Compound; Space group; Method; Intraband plasma frequency [eV]; RMS Fermi velocity [×10⁵ m/s]; Product of resistivity and mean free path [×10⁻¹⁶ Ω m²]; Lowest free-carrier plasma energy [eV]; Maximum plasma frequency [eV]; ρ × λ (best axis) [×10⁻¹⁶ Ω m²]
Pt3Cu; Cmmm; r2SCAN; 7.41; 6.40; 6.12; 6.82; 8.10; 5.21
InRuY3; Fmmm; r2SCAN; 2.45; 3.44; 29.6; 2.36; 2.52; 28.0
SnHf2N; R3m; r2SCAN; 5.28; 7.34; 13.3; 3.18; 6.06; 10.2
SrPt2InSb; P21/m; r2SCAN; 4.48; 5.98; 15.5; 3.94; 5.13; 11.5